Computed values

* hexagonal BaVSe3 [P63/mmc], +3% biaxial strain in the (0001) plane, other dimensions held: DFT (PBE) mean distance to the nearest neighbour 2.750 Å, shortest distance from Ba to its first shell of neighbours 3.613 Å, longest distance from Ba to its first shell of neighbours 3.681 Å
* intermetallic Al2CoCu [P4/mmm], +2.4% uniaxial strain along [110], other dimensions held: DFT (PBEsol) mean distance to the nearest neighbour 2.476 Å, shortest distance from Co to its first shell of neighbours 2.448 Å, longest distance from Co to its first shell of neighbours 2.488 Å